Calculated properties

a-GaZnO (Ga:Zn = 1:2), Zn atom (bonded to 4 O; 2.40 Å from the defect) at an O vacancy (charge +2; the missing O was bonded to 1 Ga and 3 Zn; nearest metals Ga at 2.1 Å, Zn at 2.4 Å, Zn at 2.4 Å, Zn at 2.6 Å and Zn at 3.3 Å) / HSE06 on r2SCAN geometries (remark: such values missed their lab check; a learned potential made the glass; includes a lasting rearrangement of the glass) / electric quadrupole interaction constant C_Q(⁶⁷Zn) 15.0 MHz
SiHCl$_{3}$* → SiCl$_{3}$* + H* on CoSi$_{2}$(111), Si-terminated, 1.3 iPr-amd nm⁻² precoverage, 1.49 nm² cell, iPr-amd: N,N'-diisopropylacetamidinate / r2SCAN+rVV10//rev-vdW-DF2 (remark: the same calculation in rev-vdW-DF2 missed its lab check on clean surfaces' barriers; the clean surface's cell may differ in width) / ΔE$_{TS}$ relative to the clean surface (gas-phase reference for both) 0.21 eV
fluorinated m-ZrO$_{2}$ (001) with bridging F at 7.5 per nm², recoil ejection of Zr from the surface, Zr kicked along the outward surface normal, bonded by 4 Zr-O and 2 Zr-F bonds, 1.14 Å beneath the topmost atom, 1.07 nm² supercell, T = 0 K / HSE06 on r2SCAN geometries (remark: not checked against measurements; the free atom's calculated spin isn't the real one's) / energy required to fully detach neutral Zr without re-optimisation of any atomic positions 25.00 eV
reaction Rh(EtCp)(chd)* → Rh(chd)* + (EtCp)* on Rh(211) precovered with 7.9 O per nm², 1.78 nm² cell, chd: 1,3-cyclohexadiene / harmonic transition-state theory on r2SCAN+rVV10//rev-vdW-DF2 (remark: the same calculation in rev-vdW-DF2 missed its lab check on clean surfaces' barriers; a lower path may have been missed; the slab's lower magnetic state isn't used; may be too fast, as any rise to the separated fragments isn't counted) / log10(s$_{r}$) at 300 °C, with s$_{r}$ the reactive sticking coefficient without blocking by the layer 0.0
4H-SiC (P63mc), Si on C's site next to interstitial N, in its lowest form at each charge / DFT-HSE06 (remark: not checked against measurements) / lowest of the three principal elastic dipole components, charge +1, Fermi level pinned to the VBM (positive = lattice dilation) 6.2 eV / intermediate principal value of the elastic dipole tensor (positive = expansive) for charge state +1, Fermi level at the VBM 28.3 eV / largest elastic dipole eigenvalue at charge +1, Fermi energy at the valence-band maximum (positive if the lattice expands) 42.9 eV
amorphous Ga-Zn oxide (Ga:Zn = 1:5), Zn atom (bonded to 4 O; 3.12 Å from the defect) at interstitial H (charge -1; as H on metal; nearest metals Zn at 1.6 Å, Ga at 2.6 Å, Zn at 2.7 Å, Zn at 3.0 Å and Ga at 3.0 Å) / DFT-r2SCAN (remark: not checked against measurements; a learned potential made the glass; usually not the lowest form at this charge; includes a lasting rearrangement of the glass; without the cell's charged background, about 0.2 eV higher per unit of positive charge; with the core hole its sign may differ) / Zn 1s BE shift (initial state only) vs. mean Zn BE of the defect-free film 0.21 eV / Zn 1s binding energy shift in the initial-state approximation, relative to the same atom without the defect 0.06 eV
ZrSi$_{2}$ (Cmcm), (100) face, C49 structure, axes c < a < b, 16.6 Å slab, relaxed in the 1×1 cell, a cut that shares one atomic plane's atoms between the two sides, with 1 Zr and 1 Si per cell outermost on one side and 1 Zr and 3 Si per cell on the other, on the side cut with 1 Zr and 1 Si per cell outermost, for the outermost Si atom / DFT-r2SCAN (remark: r2SCAN probably overstates the clean faces' magnetism) / z − z$_{bulk}$ (z along the outward surface normal) -0.04 angstrom / lateral atomic relaxation from the bulk-truncated position 1.85 angstrom / Bader effective charge Q -0.56 e / minimum Si-Si distance 2.265 angstrom / atomic moment μ$_{at}$ 0.00 μB
monoclinic HfO2 (P21/c), F on O's site next to Ti on Hf's site, charge 0, spin 1/2, on the O site with 3 Hf at a mean 2.08 Å, about C1 symmetry, nucleus: F with 2 Hf at 2.12 to 2.24 Å and 1 Ti at 2.21 Å, part of the defect, 2.21 Å from the atom with the most spin / PBEsol on HSE06 geometries / spin-up minus spin-down electron count in the atom's Voronoi cell 0.022 electrons
HfZrO4 (Pc), Al on Zr's site next to Sc on Hf's site, polar orthorhombic phase, Hf and Zr in alternate (001) planes, charge -1, spin 1/2, about C1 symmetry, nucleus: O with 2 Zr at 2.01 to 2.26 Å and 1 Hf at 2.13 Å, 2.63 Å from the atom with the most spin / DFT-HSE06 (remark: this charge is never the stable one) / principal component of A(¹⁷O) with the smallest absolute value -1.59 MHz / oxygen-17 hyperfine interaction tensor eigenvalue with the middle absolute value -1.85 MHz / largest-magnitude principal value of the ¹⁷O hyperfine tensor -32.5 MHz / A$_{iso}$^core(¹⁷O) 8.54 MHz
CoPtO2 (R-3m), (0001) top surface, current in that plane and perpendicular to [11-20], single crystal with fully diffuse surfaces / r2SCAN + a Boltzmann size-effect model (remark: not checked against measurements; its bulk resistivity comes from a calculation that missed its lab check) / film resistivity ρ at t = 5 nm, T = 295 K 2.81 micro-ohm cm / film resistivity ρ at t = 10 nm, T = 295 K 2.56 micro-ohm cm / film resistivity ρ at t = 20 nm, T = 295 K 2.45 micro-ohm cm
third transition state in the aqueous cleavage of the Ge-Si bond of Ge(OH)-Si at a corner of a ten-atom cage cut from silicon and capped with H, as on a (111) face, with Si elsewhere (a cluster model of SiGe) by OH⁻, 3 further explicit waters, etchant at 1 mol/L, associative path; at this point: H transfer / B3LYP-D4/C-PCM / r(Ge–Si_leaving) 4.173 angstrom / imag. freq. (abs. value) 1440 cm-1
α-cristobalite SiO2(101) with 4.9 single silanols per nm², band of the Si-O stretch of OH bonded to Si (mixed with the motion of the slab's own bonds; the higher in wavenumber of 2 such; 3 modes per cell) at the reacting site after the step O-MoCl4* + BEt3 → O-MoEtCl3* + BEt2Cl (earlier: MoCl5 binds at O-H and loses Cl as HCl), 1.6 nm² cell / rev-vdW-DF2 (remark: the product may have lower forms) / mean bond distance of the stretching bonds 1.634 angstrom
amorphous InGaZnO4 of low density (5.53 g/cm³), O atom (bonded to 1 In, 1 Ga and 1 Zn; 2.79 Å from the defect) at an O vacancy with one H 2.5 Å away (charge -1; as H on metal; the missing O was bonded to 4 In; the metals nearest to the vacant site are In at 1.9 Å, In at 2.0 Å, In at 2.5 Å, In at 2.7 Å and Ga at 3.6 Å) / HSE06 on r2SCAN geometries (remark: such values missed their lab check; a learned potential made the glass; metals trap two of the electrons, and in HSE06 such forms are almost never as stable as charge +1; includes a lasting rearrangement of the glass) / ¹⁷O NMR quadrupolar coupling parameter C_Q 5.16 MHz
Ru$_{2}$Al$_{3}$ (I4/mmm), vacancy-assisted Ag migration, on the Ru sublattice, in a pair with one Ru vacancy / optB86b-vdW on r2SCAN geometries (remark: not checked against measurements) / solute–vacancy binding energy (positive = attractive) 0.25 eV
Al-terminated Ni$_{2}$Al$_{3}$(10$\bar{1}$1) with an adlayer of H atoms, slab cell with a surface area of 1.21 nm² / RPBE//rev-vdW-DF2 (remark: not checked against measurements) / mean energy of formation per adsorbate from H$_{2}$(g) at 0.8 per nm² -0.36 eV / mean energy of formation per adsorbate from H$_{2}$(g) at 4.1 per nm² -0.24 eV / mean energy of formation per adsorbate from H$_{2}$(g) at 10.8 per nm² -0.07 eV / mean energy of formation per adsorbate from H$_{2}$(g) at 12.4 per nm² -0.06 eV
Mo (Im$\bar{3}$m), ordered substitutional alloy with Ca occupying 1/16 of the Mo sites, Mo$_{15}$Ca cell in Pm-3m, no net charge, uniaxial-stress tension in [100], other stress components zero / DFT-r2SCAN (remark: not checked against measurements; earlier instabilities weren't tested) / ideal strength in tension (first peak of the true stress vs. strain curve) 25.7 GPa / engineering strain corresponding to the ideal tensile strength 12.5 % / relative change in ideal tensile strength (ITS) compared with the undoped material -18.6 %
zinc-blende BN, B-site Zn, total spin moment of 2 μB in the +1 charge state and 1 μB in the 0 charge state / DFT-HSE06 (remark: such barriers missed their lab check, and real ones can be far lower) / classical hole capture barrier at charge 0 from the configuration coordinate diagram 0.02 eV / activation barrier for capture of a hole at charge 0, Marcus model 0.02 eV
CO-precovered Ir(111) (7.8 CO per nm²) with adsorbed H$_{2}$O$_{2}$, slab cell with a surface area of 1.03 nm² / r2SCAN+rVV10//rev-vdW-DF2 (remark: the same calculation in rev-vdW-DF2 missed its lab check on clean surfaces; it binds differently on the clean surface) / change in adsorption energy relative to the clean surface (positive = weaker binding) 0.22 eV
outward transport of silicon atoms at the Al$_{3}$Ti (110) facet terminated by aluminum, initial state: most stable subsurface site down to 2.15 Å, final state: most stable surface site, 1.4 Si atoms nm⁻² / r2SCAN+rVV10 on rescaled rev-vdW-DF2 geometries (remark: not checked against measurements; metastable, as a structure with a displaced host atom lies over 1 eV lower; the saddle leads to a state with a displaced host atom; not the effective barrier, as the route passes a lower minimum that would trap the atom) / energy of the saddle point relative to the starting site, without zero-point energy 0.21 eV
a-InGaO (In:Ga = 1:5), Ga atom (bonded to 5 O; 2.21 Å from the defect) at an O vacancy holding one H (charge +1; as H on metal; the missing O was bonded to 3 Ga; nearest metals Ga at 1.7 Å, Ga at 2.1 Å, Ga at 2.2 Å, Ga at 3.4 Å and Ga at 3.6 Å) / DFT-r2SCAN (remark: such values missed their lab check; a learned potential made the glass; the structure isn't a minimum in HSE06) / nuclear quadrupole coupling constant C_Q of ⁷¹Ga -19.4 MHz / asymmetry parameter of the nuclear quadrupole interaction 0.62
hexagonal La$_{2}$O$_{3}$ (P$\bar{3}$m1), $\mathrm{Ge_{La}}$–$\mathrm{Al_{La}}$ complex, charge 0, spin 1/2, about C1 symmetry, nucleus: Ge with 3 O at 1.80 to 1.83 Å, part of the defect and with the most spin / DFT-HSE06 (remark: this charge is never the stable one; the isotropic part lacks core polarization) / isotropic ⁷³Ge hyperfine constant -556 MHz / anisotropic ⁷³Ge hyperfine coupling constant b (A∥ = a + 2b) -19.7 MHz
a-InZnO (In:Zn = 1:1), O atom (neighbours In at 2.06 Å (which has 5 O), In at 2.08 Å (5 O), In at 2.36 Å (6 O), In at 2.51 Å (6 O)), melt-quench model no. 5, without defects, 1 eV smearing, energy calibration from the experimental ZnO peak position / r2SCAN with half a core hole (remark: such values missed their lab check; a learned potential made the glass) / oxygen K-edge photoabsorption onset (defined by σ reaching 0.25 Mb) 531.12 eV / normalized first moment of the O K-edge XAS spectrum over 528–548 eV 538.14 eV / O K-edge XANES peak energy (peak 1 of 3) 533.1 eV / O K-edge absorption peak energy (2nd of 3 peaks) 536.5 eV / O K-edge XANES peak position (peak 3 of 3) 540.2 eV
bilayer of GaSe-type GaInSe2 (Se-Ga-In-Se from the bottom) on ZrSe2 in AbC AccA stacking, stacking sequence read from the bottom up, capital letters denote anions, lattice-matched by strain / HSE06 on r2SCAN+rVV10 geometries (remark: not checked against measurements) / E$_{VBM}$ relative to the top-surface vacuum level, at k = Γ + 0.14(K − Γ) -6.472 eV / share of the VBM partial charge density in layer 1 from the bottom 20 % / share of the VBM partial charge density in layer 2 from the bottom 80 % / conduction band minimum at M relative to the top vacuum level -5.244 eV / CBM weight on layer 1 from the bottom 99 % / CBM weight on layer 2 from the bottom 1 %
elementary step CH$_{2}$CC* + * → CHCC* + H* on NiAl(100) with Al termination / rev-vdW-DF2 (remark: this method missed its lab check) / activation energy from the adsorbed reactant 1.45 eV